## Au3N (Pm-3m)
DFT-HSE06 results
B_0: 108 GPa

## HfTiSe4 (Pmn21)
DFT-PBEsol results
B_0: 38 GPa

## CuPtTi (P4/nmm, no. 129)
DFT-PBEsol results
B_0: 184 GPa

## MgOY3 (Pm-3m, no. 221)
DFT-PBEsol results
B_0: 74 GPa

## AgInScY (F-43m, no. 216)
DFT-PBEsol results
B_0: 76 GPa

## RuTa2W (Fm-3m, no. 225)
DFT-r2SCAN results
B_0: 268 GPa

## BaCd3Pt (I4mm, no. 107)
DFT-PBEsol results
B_0: 55 GPa

## GaNbO4 (Cmcm, no. 63)
PET-MAD-S 1.6 (machine-learned potential) results
B_0: 95 GPa